NbCu2 (P6/mmm) / r2SCAN / formation energy from the elements -0.02 eV atom⁻¹
CaSb2F8 (P1) / r²SCAN+rVV10 / atomic volume 14.2 Å³ per atom
Fe14GaSi (P4/mmm) / r2SCAN / formation energy from the elements -0.04 eV atom⁻¹
C20H19O4NS (P1, #1) / r²SCAN+D4 / formation energy from the elements -0.19 eV atom⁻¹
ZrNiIr (Imma, #74) / r2SCAN / total magnetic moment per atom 0.00 μB/atom
Cu7Ge (Fm-3m, #225), (100) surface plane / r2SCAN / specific surface energy 1.51 J/m²
A15 Mo3Sn (Pm-3n, #223) / r2SCAN / formation energy from the elements 0.06 eV atom⁻¹
Ruddlesden-Popper Sr3Fe2O6 (I4/mmm) / r²SCAN+U, by a search for non-collinear orders / total magnetization from a noncollinear calculation 0.00 μB per formula unit